compound & system & theory & remark & result \\
\hline
free-standing (100) slab of polar orthorhombic (Pca21) HfO₂ with 6 cation layers & polar axis c, 1×2 cell, bare, doped with 1 N for O and 1 F for O per 51 Å² cell, dopants in the outermost cation layer & LDA on r²SCAN+rVV10 geometries & not checked against measurements & solution energy (taking up HF and NH3 and giving off H2O) 0.977 eV per N; change on doping in the vacuum-level step (face near the dopants minus far face) -0.44 eV \\
free-standing (100) slab of polar orthorhombic (Pca21) ZrO₂ with 6 cation layers & polar axis c, 1×2 cell, bare, doped with 1 N for O and 1 F for O per 51 Å² cell, dopants in the second cation layer & r²SCAN+rVV10 & not checked against measurements; the doped film is only metastable & solution energy (taking up HF and NH3 and giving off H2O) 1.799 eV per N; change on doping in the vacuum-level step (face near the dopants minus far face) -0.33 eV \\
freestanding Hf₀.₅Zr₀.₅O₂ membrane with (001) faces and 6 cation layers, derived from the antipolar orthorhombic Pbca polymorph & indexed on a 10.0 × 5.2 × 5.1 Å cell, Hf and Zr in alternate planes, bare, doped with 2 N for O and 1 O vacancy per 53 Å² cell, dopants in the second cation layer & r²SCAN on r²SCAN+rVV10 geometries & not checked against measurements; includes a lasting rearrangement of the host; includes a move of the O vacancy to the surface & solution energy (taking up NH3 and giving off H2O) 2.684 eV per N; change on doping in the vacuum-level step (face near the dopants minus far face) 0.59 eV \\
a free-standing (10-10) film of 6 cation layers cut from wurtzite (P63mc) ZnO & 2×1 cell, bare, doped with 2 N for O and 1 O vacancy per 34 Å² cell, dopants in the outermost cation layer & LDA on r²SCAN+rVV10 geometries & not checked against measurements & solution energy (taking up NH3 and giving off H2O) 2.026 eV per N; change on doping in the vacuum-level step (face near the dopants minus far face) -0.57 eV \\
6-cation-layer unsupported (101) slab of anatase TiO₂ (space group I41/amd) & 2×1 cell, bare, doped with 2 N for O and 1 O vacancy per 39 Å² cell, dopants in the second cation layer & LDA on r²SCAN+rVV10 geometries & not checked against measurements & solution energy (taking up NH3 and giving off H2O) 2.631 eV per N; change on doping in the vacuum-level step (face near the dopants minus far face) -0.07 eV \\